Computed values

When Cu₂InAlO₄ (Pnnm) is calculated with MACE-MPA-0+D3(BJ) (machine-learned potential), the shear modulus (Hill average) is 51.95 GPa, the Young's modulus (Hill average) is 139.7 GPa, the Poisson's ratio (Hill average) is 0.344, the longitudinal speed of sound in a polycrystal is 6.155 km/s, the transverse speed of sound in a polycrystal is 3.001 km/s and the elastic Debye temperature is 438.7 K.